{"formula": "2H-TaSe2", "sg": "P63/mmc", "case": "-2.4% uniaxial strain along [1-100]", "xc": "rev-vdW-DF2", "density of states within about 0.2 eV of the Fermi level [states/eV per atom]": 0.799}
{"formula": "ScTaCoSi2", "sg": "C2/m, no. 12", "xc": "AM05", "density of states within about 0.2 eV of the Fermi level [states/eV per atom]": 0.662}